Compound & Case & Method & Remark & Transition-state energy above the adsorbed reactants [eV] & Energy of the transition state with respect to the infinitely separated reactants [eV] & Back-reaction barrier from the surface-bound products [eV] & Overall barrier height including desorption, max(E$_j$ − E$_i$) over all states i and later states j [eV] \\
\hline
α-cristobalite SiO2(101) with 4.9 single silanols per nm² & reaction Zr-O-H* + SiMe3(NMe2) → Zr-O-SiMe3* + HNMe2 (next cycle's ligand exchange; following O-H* + ZrCl4 → O-ZrCl3* + HCl and then O-ZrCl3* + H2O → O-ZrCl2(OH)* + HCl and then O-ZrCl2(OH)* + H2O → O-ZrCl(OH)2* + HCl and then O-ZrCl(OH)2* + H2O → O-Zr(OH)3* + HCl; the grafted Zr is bonded to one O and one OH of the surface), 1.63 nm² cell & r2SCAN+rVV10 & this method missed its lab check on barriers; the barrier may be largely the molecule's release from another site & 0.57 & -0.41 & 0.97 & 0.57 \\